Simulation summary

When Al4 Gd1 Ge2 Ni1 (R-3m, rhombohedral) is calculated with hybrid DFT (HSE06), the DOS within ~0.4 eV of EF is 0.182 states/eV per atom and the maximum site-projected spin moment is 7.090 Bohr magnetons.
When a neutral Si vacancy in Si1 Y3 (Pnma, orthorhombic) (32-atom supercell) is calculated with HSEsol, the DOS within ~0.4 eV of EF is 0.866 states/eV per atom.
When Al2 Cu3 Y1 (Cmcm, orthorhombic) is calculated with hybrid DFT (HSE06), the DOS within ~0.4 eV of EF is 0.326 states/eV per atom.
When a neutral N interstitial in Al1 N1 V2 (R-3m, rhombohedral) (28-atom supercell) is calculated with vdW-DF2, the DOS within ~0.4 eV of EF is 0.822 states/eV per atom.
When O substituting for P in BaPd2P4 (I4/mmm) (1 in 16) is calculated with WC, the DOS within ~0.4 eV of EF is 0.265 states/eV per atom.
We ran DFT-PBEsol on a neutral Mn vacancy in MnAu2Al (P4/mmm) (32-atom cell) (remark: not the ground state) and found that its DOS within ~0.4 eV of EF is 0.535 states/eV per atom, its spin polarisation in the vicinity of the Fermi level is -36.39 %, its M_tot per cell is 26.02 Bohr magnetons and its maximum site-projected spin moment is 3.834 Bohr magnetons.
When Mo5 N8 V3 (P-6m2, hexagonal) is calculated with HLE17, the DOS within ~0.4 eV of EF is 0.490 states/eV per atom.
When a neutral Pt vacancy (site 2 of 2) in Pt4 Rh1 Ta5 (P4/mmm, tetragonal) (40-atom supercell) is calculated with DFT-PBEsol, the DOS within ~0.4 eV of EF is 0.671 states/eV per atom.